DFT results

Al$_2$CaO$_4$ in Fd$\bar{3}$m, #227 by HSE => magnetization M 0.00 Bohr magnetons per atom
Bi$_2$Ba$_2$Te in Immm, #71 by r2SCAN+rVV10 => magnetization M 0.00 Bohr magnetons per atom